Within HSE06@PBE, Ga3YN4 (space group P-43m) is found to have a computed energy gap of 2.6 eV.

Within GGA-PBEsol, Pb3Ge2Se5 (space group R-3m) (at 1.5 GPa) is found to have a relative change in volume ΔV/V_0 of -2.442 %.